Calculated properties

[DD-PBE0 on HSE06 geometries] wurtzite aluminum nitride, V_N–Mg_Al complex, charge -1, spin 1/2, about Cs symmetry, nucleus: Al with 3 N at 1.90 Å, with the most spin (remark: the sign means little, as η is near 1): quadrupole coupling constant CQ(²⁷Al) = 3.12 MHz